DFT results

* reaction Al(EtCp)(CH3)2* → Al(EtCp)(CH3)* + CH3* on Al/Ni-terminated NiAl(110): RPBE//rev-vdW-DF2 (remark: this method puts whole depositions too far uphill) ΔrE for separately adsorbed species -0.38 eV
* PH2* -> PH* + H* on PtSi(011) with Si termination, in the b < a < c setting: r²SCAN+rVV10//rev-vdW-DF2 (remark: not checked against measurements) ΔrE for separately adsorbed species -0.31 eV